{"compound": "a Si dangling bond (backed by three O) with Al in place of the Si near the interface of SiO2 on the polar faces of 4H-SiC", "system": "4.6 Å into the amorphous SiO2 from interface 1, the Si face, (0001), of 4H-SiC against SiO2", "method": "r2SCAN", "remark": "one site in one model; shallow levels aren't counted", "stable charge across the gap of 4H-SiC [e]": 0.00}